r²SCAN run on Ag3Au7Sn2 (space group P2/m), 119Sn Mössbauer effect finished: Sn IS vs. CaSnO3 or SnO2 = 2.09 mm/s, Sn quadrupole splitting = 0.59 mm/s, zz component of the Sn electric-field-gradient tensor in its principal axis system = -7.01 ×10²¹ V/m², tin electric field gradient (EFG) asymmetry parameter = 0.22
r²SCAN run on LuNi4Sn (space group F-43m), 119Sn Mössbauer spectrum finished: Sn IS vs. CaSnO3 or SnO2 = 1.59 mm/s, Sn quadrupole splitting = 0.00 mm/s
r²SCAN run on ScNbSnC (space group P63mc), 119Sn Mössbauer spectrum finished: Sn IS vs. CaSnO3 or SnO2 = 2.08 mm/s, Sn quadrupole splitting = 2.56 mm/s, zz component of the Sn electric-field-gradient tensor in its principal axis system = -30.9 ×10²¹ V/m², tin electric field gradient (EFG) asymmetry parameter = 0.00
r²SCAN+rVV10 run on Sr6Sn2ON (space group Fm-3m), 119Sn Mössbauer effect finished: Sn IS vs. CaSnO3 or SnO2 = 1.83 mm/s, Sn quadrupole splitting = 0.00 mm/s
r²SCAN run on SrMgCuSn2 (space group I-4m2), 119Sn Mössbauer spectrum finished: Sn IS vs. CaSnO3 or SnO2 = 1.88 mm/s, Sn quadrupole splitting = 1.04 mm/s, zz component of the Sn electric-field-gradient tensor in its principal axis system = -11.2 ×10²¹ V/m², tin electric field gradient (EFG) asymmetry parameter = 0.89
r²SCAN run on BiInSnO6 (space group P42nm), 119Sn Mössbauer effect finished: Sn IS vs. CaSnO3 or SnO2 = 0.08 mm/s, Sn quadrupole splitting = -0.46 mm/s, zz component of the Sn electric-field-gradient tensor in its principal axis system = 4.81 ×10²¹ V/m², tin electric field gradient (EFG) asymmetry parameter = 0.97
r²SCAN+rVV10 run on HgSnI2 (space group R3m), 119Sn Mössbauer effect finished: Sn IS vs. CaSnO3 or SnO2 = 4.03 mm/s, Sn quadrupole splitting = -0.05 mm/s, zz component of the Sn electric-field-gradient tensor in its principal axis system = 0.59 ×10²¹ V/m², tin electric field gradient (EFG) asymmetry parameter = 0.00
r²SCAN run on Pt9InSn2 (space group P4/mmm), 119Sn Mössbauer spectrum finished: Sn IS vs. CaSnO3 or SnO2 = 1.43 mm/s, Sn quadrupole splitting = 0.01 mm/s, zz component of the Sn electric-field-gradient tensor in its principal axis system = -0.139 ×10²¹ V/m², tin electric field gradient (EFG) asymmetry parameter = 0.00
r²SCAN run on Ba2Ag3Zn4Sn (space group P-4m2), 119Sn Mössbauer spectrum finished: Sn IS vs. CaSnO3 or SnO2 = 2.01 mm/s, Sn quadrupole splitting = 1.05 mm/s, zz component of the Sn electric-field-gradient tensor in its principal axis system = -12.7 ×10²¹ V/m², tin electric field gradient (EFG) asymmetry parameter = 0.00
r²SCAN run on MgZr2Sn (space group I4/mmm), 119Sn Mössbauer effect finished: Sn IS vs. CaSnO3 or SnO2 = 1.55 mm/s, Sn quadrupole splitting = 0.54 mm/s, zz component of the Sn electric-field-gradient tensor in its principal axis system = -6.53 ×10²¹ V/m², tin electric field gradient (EFG) asymmetry parameter = 0.00
r²SCAN+rVV10 run on Cs2CaSnBr6 (space group Fm-3m), 119Sn Mössbauer effect finished: Sn IS vs. CaSnO3 or SnO2 = 4.28 mm/s, Sn quadrupole splitting = 0.00 mm/s
r²SCAN run on CrAu14Sn (space group Amm2), 119Sn Mössbauer effect finished: Sn IS vs. CaSnO3 or SnO2 = 2.00 mm/s, Sn quadrupole splitting = 0.92 mm/s, zz component of the Sn electric-field-gradient tensor in its principal axis system = -11.1 ×10²¹ V/m², tin electric field gradient (EFG) asymmetry parameter = 0.10
r²SCAN run on Ca3Ir4Sn4 (space group I-43m), 119Sn Mössbauer effect finished: Sn IS vs. CaSnO3 or SnO2 = 1.63 mm/s, Sn quadrupole splitting = 1.83 mm/s, zz component of the Sn electric-field-gradient tensor in its principal axis system = -22.1 ×10²¹ V/m², tin electric field gradient (EFG) asymmetry parameter = 0.00
r²SCAN run on ScNi2Sn (space group P63/mmc), 119Sn Mössbauer effect finished: Sn IS vs. CaSnO3 or SnO2 = 1.34 mm/s, Sn quadrupole splitting = 0.96 mm/s, zz component of the Sn electric-field-gradient tensor in its principal axis system = -11.6 ×10²¹ V/m², tin electric field gradient (EFG) asymmetry parameter = 0.00
r²SCAN+rVV10 run on CuScSnTe3 (space group P21/m), 119Sn Mössbauer effect finished: Sn IS vs. CaSnO3 or SnO2 = 3.73 mm/s, Sn quadrupole splitting = 0.43 mm/s, zz component of the Sn electric-field-gradient tensor in its principal axis system = -5.04 ×10²¹ V/m², tin electric field gradient (EFG) asymmetry parameter = 0.42
r²SCAN+rVV10 run on Cs2Sn2ICl5 (space group Amm2), 119Sn Mössbauer effect finished: Sn IS vs. CaSnO3 or SnO2 = 4.01 mm/s, Sn quadrupole splitting = 0.44 mm/s, zz component of the Sn electric-field-gradient tensor in its principal axis system = -5.09 ×10²¹ V/m², tin electric field gradient (EFG) asymmetry parameter = 0.52
r²SCAN+rVV10 run on CsNaSnBr4 (space group P21/m), 119Sn Mössbauer effect finished: Sn IS vs. CaSnO3 or SnO2 = 4.02 mm/s, Sn quadrupole splitting = 0.80 mm/s, zz component of the Sn electric-field-gradient tensor in its principal axis system = -9.65 ×10²¹ V/m², tin electric field gradient (EFG) asymmetry parameter = 0.15
r²SCAN+rVV10 run on TlAlSnTe3 (space group Cmcm), 119Sn Mössbauer effect finished: Sn IS vs. CaSnO3 or SnO2 = 3.63 mm/s, Sn quadrupole splitting = -0.30 mm/s, zz component of the Sn electric-field-gradient tensor in its principal axis system = 3.62 ×10²¹ V/m², tin electric field gradient (EFG) asymmetry parameter = 0.23
r²SCAN run on CaPd4Sn12 (space group Im-3), 119Sn Mössbauer spectrum finished: Sn IS vs. CaSnO3 or SnO2 = 2.27 mm/s, Sn quadrupole splitting = 0.75 mm/s, zz component of the Sn electric-field-gradient tensor in its principal axis system = 7.93 ×10²¹ V/m², tin electric field gradient (EFG) asymmetry parameter = 0.98
r²SCAN+rVV10 run on orthorhombic SnSe (space group Pnma), 119Sn Mössbauer effect finished: Sn IS vs. CaSnO3 or SnO2 = 3.29 mm/s, Sn quadrupole splitting = 0.97 mm/s, zz component of the Sn electric-field-gradient tensor in its principal axis system = -11.5 ×10²¹ V/m², tin electric field gradient (EFG) asymmetry parameter = 0.32
r²SCAN run on NaSn2MoF8 (space group P-1), 119Sn Mössbauer effect finished: Sn IS vs. CaSnO3 or SnO2 = 3.44 mm/s, Sn quadrupole splitting = 1.72 mm/s, zz component of the Sn electric-field-gradient tensor in its principal axis system = -20.8 ×10²¹ V/m², tin electric field gradient (EFG) asymmetry parameter = 0.03
r²SCAN run on Ca2Rh2Sn (space group Immm), 119Sn Mössbauer effect finished: Sn IS vs. CaSnO3 or SnO2 = 1.80 mm/s, Sn quadrupole splitting = -1.81 mm/s, zz component of the Sn electric-field-gradient tensor in its principal axis system = 21.2 ×10²¹ V/m², tin electric field gradient (EFG) asymmetry parameter = 0.42
r²SCAN run on Au2PdSn (space group F-43m), 119Sn Mössbauer effect finished: Sn IS vs. CaSnO3 or SnO2 = 2.06 mm/s, Sn quadrupole splitting = 0.00 mm/s
r²SCAN run on HoPdSn (space group P-62m), 119Sn Mössbauer effect finished: Sn IS vs. CaSnO3 or SnO2 = 1.68 mm/s, Sn quadrupole splitting = -0.80 mm/s, zz component of the Sn electric-field-gradient tensor in its principal axis system = 9.18 ×10²¹ V/m², tin electric field gradient (EFG) asymmetry parameter = 0.58
r²SCAN run on Al4SnS7 (space group Pmn21), 119Sn Mössbauer effect finished: Sn IS vs. CaSnO3 or SnO2 = 3.58 mm/s, Sn quadrupole splitting = 1.18 mm/s, zz component of the Sn electric-field-gradient tensor in its principal axis system = -13.9 ×10²¹ V/m², tin electric field gradient (EFG) asymmetry parameter = 0.43
r²SCAN run on BaRhIn3Sn (space group Pmma), 119Sn Mössbauer effect finished: Sn IS vs. CaSnO3 or SnO2 = 2.09 mm/s, Sn quadrupole splitting = -0.60 mm/s, zz component of the Sn electric-field-gradient tensor in its principal axis system = 7.22 ×10²¹ V/m², tin electric field gradient (EFG) asymmetry parameter = 0.19
r²SCAN run on FeSnF4 (space group C2/c), 119Sn Mössbauer effect finished: Sn IS vs. CaSnO3 or SnO2 = 3.75 mm/s, Sn quadrupole splitting = 1.43 mm/s, zz component of the Sn electric-field-gradient tensor in its principal axis system = -17.0 ×10²¹ V/m², tin electric field gradient (EFG) asymmetry parameter = 0.29
r²SCAN run on Mn3Ni12Sn (space group P4/mmm), 119Sn Mössbauer effect finished: Sn IS vs. CaSnO3 or SnO2 = 1.37 mm/s, Sn quadrupole splitting = -0.14 mm/s, zz component of the Sn electric-field-gradient tensor in its principal axis system = 1.74 ×10²¹ V/m², tin electric field gradient (EFG) asymmetry parameter = 0.00
r²SCAN run on Rh5Sn2Ge (space group Pbam), 119Sn Mössbauer spectrum finished: Sn IS vs. CaSnO3 or SnO2 = 1.38 mm/s, Sn quadrupole splitting = -0.93 mm/s, zz component of the Sn electric-field-gradient tensor in its principal axis system = 11.1 ×10²¹ V/m², tin electric field gradient (EFG) asymmetry parameter = 0.29
r²SCAN+rVV10 run on BaCoSn (space group P4/nmm), 119Sn Mössbauer effect finished: Sn IS vs. CaSnO3 or SnO2 = 1.81 mm/s, Sn quadrupole splitting = -0.23 mm/s, zz component of the Sn electric-field-gradient tensor in its principal axis system = 2.58 ×10²¹ V/m², tin electric field gradient (EFG) asymmetry parameter = 0.59
r²SCAN run on Ni2SnP (space group Pnma), 119Sn Mössbauer effect finished: Sn IS vs. CaSnO3 or SnO2 = 2.02 mm/s, Sn quadrupole splitting = -1.29 mm/s, zz component of the Sn electric-field-gradient tensor in its principal axis system = 14.5 ×10²¹ V/m², tin electric field gradient (EFG) asymmetry parameter = 0.69
r²SCAN run on Pt9Sn2Ge (space group P4/mmm), 119Sn Mössbauer spectrum finished: Sn IS vs. CaSnO3 or SnO2 = 1.40 mm/s, Sn quadrupole splitting = -0.06 mm/s, zz component of the Sn electric-field-gradient tensor in its principal axis system = 0.78 ×10²¹ V/m², tin electric field gradient (EFG) asymmetry parameter = 0.00